Q: What does bond-order (force field) give for ordered Zn0.25Cd0.75Te in P-43m?
A: The bulk modulus is 40 GPa.

Task: estimate the PET-OMat-S (machine-learned potential) result for a 2D slab of CuClBr in Cm (1 layer) (remark: doubtful: it includes the strain energy of another functional's geometry).
Answer: formation energy -0.56 eV per atom

Q: What does PBE give for a substitutional Hg impurity at the In site in alpha-LiFeO2-type lithium indium oxide (1 in 8) (remark: doubtful: the moment doesn't fit the electron count, so bands are partly filled on this k-mesh)?
A: The net spin moment of the cell is 0.775 μB and the largest spin moment on one atom is 0.126 μB.

Task: estimate the LDA result for CsRbSnI2Br4 in I-4m2.
Answer: formation energy -1.47 eV per atom

Q: What does PBEsol give for a (11-20)-oriented surface of Ca-Mg-Bi compound CaMg2Bi2 in P-3m1 (9.5 Å film)?
A: The ionization potential is 4.12 eV.

Task: estimate the r2SCAN+rVV10 result for a neutral Sn-on-Zr antisite in ZrSnSe4 in C2/m (36-atom cell) (remark: doubtful).
Answer: density of states within about 0.4 eV of the Fermi level 0.177 states/eV per atom

Task: estimate the revPBE result for a (100)-oriented surface of Nb-W-Mo compound Nb2WMo2 in C2/m (13.0 Å film).
Answer: density of states within about 0.2 eV of the Fermi level 0.655 states/eV per atom

In the lab, bulk C (diamond, Fd-3m) shows a smallest direct gap of 7.3 eV.
Task: estimate the PBE+D3(BJ) result for carbon(110) surface in Fd-3m (7.5 Å film, hydrogen-capped).
Answer: calculated smallest direct gap 2.152 eV